Relaxed structures from a DFT study of the aqueous cleavage of the Si-H bond of SiF3-H by NH2O⁻; 3 further explicit waters

They can include metastable forms and fragments. Learned potentials proposed many of the starting structures.

The reactants' complex (3 F, 9 H, 1 N, 4 O and 1 Si atoms, charge -1, singlet), relaxed in B3LYP-D4 in a continuum of water:
18
pbc="F F F"
F -1.252 0.997 2.39
Si -0.698 2.204 1.518
F 0.761 1.813 1.03
F -1.62 2.333 0.23
H -0.686 3.442 2.28
O -0.948 -0.854 -0.365
N -1.428 -2.055 -0.994
O 0.832 -1.604 1.265
O 0.475 0.415 -2.04
O 2.664 -0.507 -0.544
H -0.799 -2.253 -1.782
H 2.119 -0.911 0.171
H 0.062 -1.29 0.628
H 0.714 -1.099 2.082
H 0.289 1.359 -1.937
H -0.148 -0.065 -1.356
H 1.983 -0.113 -1.136
H -2.32 -1.813 -1.44

The products' complex (3 F, 9 H, 1 N, 4 O and 1 Si atoms, charge -1, singlet), relaxed in B3LYP-D4 in a continuum of water:
18
pbc="F F F"
F -0.277 -2.905 -0.412
Si 0.309 -1.449 0.08
F -1.257 -0.981 0.516
F 1.867 -1.935 -0.393
H -0.967 -1.404 -3.104
O 0.448 -0.215 -1.062
N -0.514 0.836 -1.194
O 0.008 2.731 0.716
O 0.094 1.107 2.984
O 0.781 -1.295 1.679
H -1.445 0.413 -1.122
H -0.41 1.136 -2.168
H 1.716 -1.497 1.832
H 0.069 1.716 2.21
H 0.892 3.074 0.514
H -1.447 -1.636 -3.647
H -0.186 2.065 -0.014
H 0.321 0.24 2.586

An intermediate (3 F, 9 H, 1 N, 4 O and 1 Si atoms, charge -1, singlet), relaxed in B3LYP-D4 in a continuum of water:
18
pbc="F F F"
F 1.22 -1.913 0.895
Si -0.213 -1.659 0.123
F -1.02 -1.663 1.653
F 0.643 -1.753 -1.408
H -1.017 -2.823 -0.296
O 0.963 0.189 -3.22
N 0.12 1.088 -2.498
O -0.115 1.947 1.647
O -0.306 0.051 3.717
O -0.642 -0.077 -0.13
H 0.668 1.944 -2.364
H -0.646 1.333 -3.133
H 0.797 2.219 1.466
H -0.374 0.342 -1.003
H 0.966 -0.614 -2.656
H -0.56 -0.656 3.093
H -0.297 1.225 0.996
H -0.186 0.821 3.118

An intermediate (3 F, 9 H, 1 N, 4 O and 1 Si atoms, charge -1, singlet), relaxed in B3LYP-D4 in a continuum of water:
18
pbc="F F F"
F -0.01 2.858 -1.983
Si 0.546 1.63 -0.907
F -0.664 0.519 -1.61
F 1.663 2.724 -0.177
H 1.568 1.134 -1.894
O 1.209 0.224 0.149
N 0.719 0.104 1.453
O -0.367 -2.48 1.372
O -0.619 2.05 0.338
O -1.079 -2.074 -1.227
H -0.018 0.835 1.565
H 1.47 0.258 2.139
H -0.661 -2.396 0.428
H -0.494 -2.549 -1.836
H -1.18 -2.625 1.88
H 0.306 -0.852 1.586
H -0.882 -1.117 -1.377
H -1.508 1.755 0.098

An intermediate (3 F, 9 H, 1 N, 4 O and 1 Si atoms, charge -1, singlet), relaxed in B3LYP-D4 in a continuum of water:
18
pbc="F F F"
F -2.327 -1.399 1.935
Si -1.623 -0.181 0.96
F -3.005 0.804 1.024
F -0.948 0.516 2.345
H -2.026 -0.908 -0.291
O -0.607 0.947 0.042
N -0.658 0.906 -1.377
O 0.011 -1.455 0.982
O 2.428 -0.438 0.491
O 1.993 0.909 -1.824
H -1.294 1.655 -1.676
H -1.131 0.03 -1.643
H 0.076 -1.964 1.805
H 0.908 -1.032 0.836
H 2.689 0.227 1.146
H 2.329 0.065 -0.362
H 0.979 0.93 -1.781
H 2.207 0.388 -2.613

An intermediate (3 F, 9 H, 1 N, 4 O and 1 Si atoms, charge -1, singlet), relaxed in B3LYP-D4 in a continuum of water:
18
pbc="F F F"
F 1.02 -0.711 2.345
Si 0.007 0.582 1.877
F -1.012 1.896 1.402
F -1.213 -0.474 1.55
H 0.1 1.165 3.23
O 1.003 1.022 0.585
N 2.043 0.164 0.104
O -1.659 -0.89 -1.907
O -2.071 1.773 -1.176
O 0.748 -1.902 -1.113
H 2.646 -0.065 0.901
H 1.28 -1.176 -0.661
H -1.69 -1.017 -2.867
H -0.78 -1.258 -1.629
H -1.906 0.839 -1.436
H -1.703 1.843 -0.273
H 0.593 -2.566 -0.425
H 2.593 0.775 -0.506
